DFT results

Q: What does HSE06 (relaxed in HSE06) give for H interstitial in low-density amorphous InGaZnO4 (5.24 g/cm³) (mean over samples, Fermi level at the conduction band minimum, against ½H2) (remark: a learned potential made the glass; the activation energy is too high, to judge by measurements)?
A: The lowest formation energy plus long-range migration barrier (charge +1) is 0.44 eV.